Task: estimate the vdW-DF-cx result for a Ta-on-Sn substitution in SnZnO₃ in R3c (1 out of 8) (remark: doubtful: it includes the strain energy of another functional's geometry).
Answer: energy of substitution -3.92 eV